Calculated properties

compound & symmetry & functional & result \\
\hline
Ba$_3$Nb$_2$O$_7$ & I4/mmm, No. 139 & r2SCAN & density 6.50 g/cm³; cohesive energy 6.31 eV/atom; states at Fermi level 0.23 per eV per atom \\
BaCu$_2$Sn$_2$ & P4/nmm, No. 129 & r2SCAN & density 7.09 g/cm³; energy above competing phases 65 meV/atom; cohesive energy 3.62 eV/atom; states at Fermi level 0.44 per eV per atom \\
Mg$_2$TaN$_3$ & Cmc2$_1$, No. 36 & r2SCAN & density 5.70 g/cm³; energy above competing phases 53 meV/atom; cohesive energy 5.56 eV/atom \\
Hf$_3$Ni$_4$Ge$_2$Si$_2$ & Immm, No. 71 & r2SCAN & density 10.26 g/cm³; energy above competing phases 54 meV/atom; cohesive energy 5.73 eV/atom; states at Fermi level 0.35 per eV per atom \\